First-principles data

Formula & Space group & Case & experiment & Theory & Result \\
\hline
shcherbinaite (V$_2$O$_5$) & - & -0.5% (001) biaxial strain & unstrained V2O5 (Pmmn): band gap 2.2 eV (indirect) & PBE0 & computed bandgap energy 4.24 eV \\
Na2Au2Ba2TeSe3 & P1 & - & - & r²SCAN & density 5.688 g/cm3; average nearest-neighbor distance 2.728 Å; lattice parameter a 5.128 Å; unit-cell parameter b 7.544 Å; c 8.414 Å; average distance from Se to the nearest atom 2.432 Å \\